DFT results

HSE06 ΔSCF on r²SCAN geometries predicts that a complex of a substitutional Se dopant and a substitutional S dopant in silicon-I (charge +2, atom: Se with 3 Si at 2.40 to 2.41 Å, part of the defect) (remark: such values missed their lab check, which had only other elements; one k-point can split like atoms by about 0.3 eV; less sure, as charge may have moved towards the hole) has a core-level Se 3d binding-energy shift (relative to Se on Si's site at charge 0) of 0.58 eV.